{"compound": "Mn2P2O7", "space_group": "P21/c", "method": "LDA", "remark": "not the ground state", "minimum first-shell coordination distance d_min of Mn [Å]": 2.068, "longest Mn bond length in the first coordination shell [Å]": 2.253}
{"compound": "MnPS3", "space_group": "C2/m", "method": "rev-vdW-DF2", "minimum first-shell coordination distance d_min of Mn [Å]": 2.569, "longest Mn bond length in the first coordination shell [Å]": 2.576}
{"compound": "MnZnS2", "space_group": "Cm", "method": "PBEsol", "minimum first-shell coordination distance d_min of Mn [Å]": 2.300, "longest Mn bond length in the first coordination shell [Å]": 2.367}
{"compound": "paraelectric hexagonal YMnO3", "space_group": "P63/mmc", "system": "+2% biaxial strain in the (10-10) plane, other dimensions held", "method": "PBE", "minimum first-shell coordination distance d_min of Mn [Å]": 1.916}
{"compound": "MnBi2Se4", "space_group": "C2/m", "method": "PBEsol", "minimum first-shell coordination distance d_min of Mn [Å]": 2.535, "longest Mn bond length in the first coordination shell [Å]": 2.729}
{"compound": "HgMnSSe", "space_group": "Cm", "method": "PBEsol", "minimum first-shell coordination distance d_min of Mn [Å]": 2.331, "longest Mn bond length in the first coordination shell [Å]": 2.505}